SiO2(101) (α-cristobalite, 4.9 single silanols/nm²), band of the umbrella of CH3 bonded to Si (2 modes per cell) at the reacting site after the step O-H* + SiMe3(NEt2) → O-SiMe2(NEt2)* + CH4, cell area 1.6 nm²
functional: PBEsol
remark: such values missed their lab check in r2SCAN+rVV10; the product may have lower forms
harmonic wavenumber (intensity-weighted mean): 1218 cm-1